DFT results

Calculations on AlBr(ads) on Al3Ti(110) with Al termination with rev-vdW-DF2 yield a d(Al_ads–Ti_surf), shortest of 2.53 Å, a d_min(Al_ads-Al_surf) of 2.91 Å and an adsorbate Al–Br bond length of 2.28 Å.